compound  system  theory  zero-point correction to the reaction energy (from the separated reactants to the separated products) [eV]
Ge(110), with one F on each top Ge atom  etch step (*Ge)GeF3 + Cl2(g) → *GeCl + GeClF3(g) (Cl2 breaking the last Ge-Ge back bond; once the site has reacted with 2 F2), 1.36 nm² cell  r2SCAN+rVV10  0.02